First-principles data

1. K4LiInF8 in C2/m: HSE06@PBE calculated smallest valence-to-conduction band gap at the same k-point 6.305 eV
2. N₂SiZn in No. 156: GW (G₀W₀@PBE) calculated smallest valence-to-conduction band gap at the same k-point 1.752 eV
3. ordered W₀.₅Mo₀.₅S₀.₅Se₁.₅ in No. 156, ε_biax = +2% in the (0001) plane, all other strains zero: GGA-PBEsol calculated smallest valence-to-conduction band gap at the same k-point 1.264 eV
4. HfO₄Sn in No. 65, biaxial ε∥ = -0.5%, (001) plane: HSE06 hybrid DFT calculated smallest valence-to-conduction band gap at the same k-point 4.135 eV
5. Nb2HfMoS4Se4, sheet: HSEsol calculated smallest valence-to-conduction band gap at the same k-point 0.506 eV
6. AlCl₃ in No. 12: PBE0 calculated smallest valence-to-conduction band gap at the same k-point 7.407 eV
7. ordered Lu₂In₂Al₀.₅Ga₀.₅N₅ in No. 6: r2SCAN meta-GGA calculated smallest valence-to-conduction band gap at the same k-point 1.890 eV
8. SSeZr in No. 156, +2.4% axial strain along [112̄0] at fixed cross-section: HSE06 hybrid DFT calculated smallest valence-to-conduction band gap at the same k-point 1.872 eV
9. ordered MgTe₀.₂₅Se₀.₇₅ in No. 160: RPBE calculated smallest valence-to-conduction band gap at the same k-point 1.639 eV
10. SeZn in No. 160, ε_biax = +1.5% in the (0001) plane, all other strains zero: GGA-PBEsol calculated smallest valence-to-conduction band gap at the same k-point 1.106 eV; vs experimental value: unstrained SeZn (cubic, F-43m): band gap = 2.8 eV
11. MnTiO3 in R3c, -1.5% biaxial strain in the (0001) plane: r2SCAN meta-GGA calculated smallest valence-to-conduction band gap at the same k-point 1.208 eV
12. ordered GeS₀.₅Se₁.₅ in No. 5: HSE06+D3(BJ) calculated smallest valence-to-conduction band gap at the same k-point 2.658 eV